Computed values

C_O+H near the a-SiO$_{2}$/a-InGaZnO$_{4}$ interface (model 2), 6.6 Å into the a-InGaZnO$_{4}$ from interface 1 by DFT (r2SCAN) (remark: one site in one model; includes a wider rearrangement of the stack; an unsure charge correction; the passivant doesn't stay bonded at the defect; its depth differs with its charge; not checked against measurements) -> binding energy (positive if bound) relative to interstitial H 5.0 Å into the amorphous InGaZnO4 (Fermi level at the VBM of amorphous InGaZnO4) 0.47 eV, binding energy (positive if bound) relative to interstitial H 5.0 Å into the amorphous InGaZnO4 (Fermi level at the CBM of amorphous InGaZnO4) 0.47 eV